DFT results

[r²SCAN+U] NiGa2TeO6 (C2/c), 600 K: 50% quantile of the κL-weighted phonon frequency distribution for a 100 nm grain size = 69 1/cm, 90% quantile of the κL-weighted phonon frequency distribution for a 100 nm grain size = 201 1/cm